Task: estimate the r2SCAN+rVV10 result for the CsSmS2(10-14) surface (R-3m) (S termination above CsSm).
Answer: surface energy 0.47 J/m²

Q: What does r²SCAN give for the marcasite-type RuSb2(010) surface (Sb termination above Ru)?
A: The surface energy is 1.19 J/m².

Q: What does r2SCAN+rVV10 give for the (100) face of stibnite (Sb2S3) (S termination above Sb)?
A: The surface energy is 0.23 J/m².

Task: estimate the r²SCAN result for the (14-50) surface of Sc3GaO6 (R-3) (ending in O over Sc3O5).
Answer: surface energy 1.73 J/m²

Q: What does r²SCAN give for the Zr4CuP(101) surface (P4/mcc) (2 Zr termination above CuP)?
A: The surface energy is 1.78 J/m².

Q: What does r²SCAN give for the monoclinic AlNbO4(010) surface (AlNbO4 termination above AlNbO4)?
A: The surface energy is 1.12 J/m².

Task: estimate the r2SCAN+rVV10 result for the Rb2S3(110) surface (Cmc2_1) (Rb termination above S and S).
Answer: surface energy 0.27 J/m²

Task: estimate the r²SCAN result for the perovskite LaPdO3(001) surface (2 O termination above O).
Answer: surface energy 0.90 J/m²

Q: What does r2SCAN+rVV10 give for the Ag2HgSiTe4(001) surface (I-42m) (a half-occupied layer of Ag termination above 2 Te)?
A: The surface energy is 0.34 J/m².

Q: What does r2SCAN+rVV10 give for the In3AsSe2S(010) surface (Pmn2_1) (InAs termination above InS)?
A: The surface energy is 0.67 J/m².

Q: What does r²SCAN give for the (100) surface of La2Co2Ga2C (C2/m) (ending in Ga (out of CoGa) over Co (out of CoGa) and La)?
A: The surface energy is 1.63 J/m².

Task: estimate the r²SCAN result for the AgMgAlF6(10-10) surface (P-31c) (a half-occupied layer of Ag termination above 2 F).
Answer: surface energy 0.84 J/m²

Task: estimate the r²SCAN result for the YCu4Al8(110) surface (I4/mmm) (a half-occupied layer of YCu2 termination above 2 Al).
Answer: surface energy 1.48 J/m²

Q: What does r²SCAN give for the CsCl-type YbTl(100) surface (a half-occupied layer of Tl termination above Yb)?
A: The surface energy is 1.05 J/m².

Q: What does r²SCAN give for the Ge(SO3)2(010) surface (P2_1/c) (O termination above O, S, O and Ge)?
A: The surface energy is 0.65 J/m².

Q: What does r²SCAN give for the LaCoZn2(010) surface (Cmcm) (La termination above 2 Zn)?
A: The surface energy is 0.96 J/m².

Task: estimate the r²SCAN result for the TmRhGe(101) surface (Pnma) (Tm2Ge termination above Rh).
Answer: surface energy 1.32 J/m²

Q: What does r²SCAN give for the ScCu2Si2(001) surface (I4/mmm) (a half-occupied layer of Sc termination above Si)?
A: The surface energy is 1.88 J/m².

Task: estimate the r²SCAN result for the CeNiAl4(001) surface (Cmcm) (a half-occupied layer of Al termination above Al and CeNiAl).
Answer: surface energy 1.62 J/m²

Task: estimate the r²SCAN result for the Mn3Sn2(001) surface (Pnma) (Sn termination above 2 Mn).
Answer: surface energy 0.98 J/m²

Q: What does r²SCAN give for the (100) surface of Nb2CrB2 (P4/mbm) (ending in half a plane of Cr over B)?
A: The surface energy is 3.29 J/m².

Task: estimate the r2SCAN+rVV10 result for the Cs4MnAs2S8(-111) surface (P-1) (S termination above 2 Cs).
Answer: surface energy 0.21 J/m²

Q: What does r²SCAN give for the Sr2RhF8(110) surface (C2/m) (F termination above Sr)?
A: The surface energy is 0.54 J/m².

Q: What does r²SCAN give for the chalcopyrite Ga0.5Al0.5As(101) surface (I-42d) (a half-occupied layer of As termination above Ga, As and Al)?
A: The surface energy is 1.05 J/m².